First-principles data

| Formula | Space group | Theory | Remark | Energy of formation [eV per atom] | lab value |
|---|---|---|---|---|---|
| chalcopyrite cadmium tin arsenide | I4̄2d | optB88-vdW | - | -0.12 | formation enthalpy = -60.7 kJ/mol |
| AlB₅N₆ | R32 | PET-OMat-S (machine-learned potential) | doubtful: it includes the strain energy of another functional's geometry | -1.11 | - |